| compound | symmetry | case | method | remark | result |
|---|---|---|---|---|---|
| wurtzite ZnO | P63mc | pair made of an aluminum dopant on a zinc site and a tin dopant on a zinc site, Cs geometry, charge q = +1 | RPBE at r2SCAN's lattice | the structure may be metastable in r2SCAN | mean distance from Al to 4 O neighbours (for the defect's Al) 1.782 Å |
| HfSiO4 | I41/amd | pair made of an aluminum dopant on a silicon site and a silicon-on-hafnium antisite, charge state -2, C1 symmetry | HSE06 at r2SCAN's lattice | - | mean distance from Al to 4 O neighbours (for the defect's Al) 1.734 Å |
| cubic Y2O3 | Ia-3 | pair made of an aluminum dopant on an yttrium site and an aluminum dopant on an yttrium site, charge state 0, C1 symmetry | PBEsol at r2SCAN's lattice | the structure may be metastable in r2SCAN | mean distance from Al to 4 O neighbours (for the defect's Al with the shorter distance to its nearest O) 1.868 Å; mean distance from Al to 2 O neighbours (for the defect's Al with the longer distance to its nearest O) 1.869 Å |